Calculated properties

Crystal & Symmetry & Functional & Energy of formation [eV per atom] \\
\hline
Ni$_3$As & I$\bar{4}$ & r2SCAN & -0.16 \\